Computed values

compound  symmetry  theory  calculated band gap [eV]  experiment
La2Bi  I4/mmm  DFT-PBE  0.00  -
2H-PbI2  P-3m1  hybrid DFT (HSE06)  2.91  band gap 2.32 eV (hexagonal, 298 K)